According to DD-PBE0, an interstitial N2 molecule in amorphous In-Ga oxide (In:Ga = 1:5) (at a site beside a void where it rests at charge 0 as an N2 molecule, with N bonded to no metal, and N bonded to no metal, Fermi level at the conduction band minimum, against N2 gas) (remark: a learned potential made the glass; not checked against measurements; without dispersion; one site in one model) has an energy of formation for charge state 0 of 1.50 eV.
According to RPBE//rev-vdW-DF2, CH₃C(CH)OH* on Ru(10-15) (remark: the same calculation in rev-vdW-DF2 missed its lab check) has a formation energy referenced to gas-phase CH₄, H₂O and H₂ of 3.29 eV.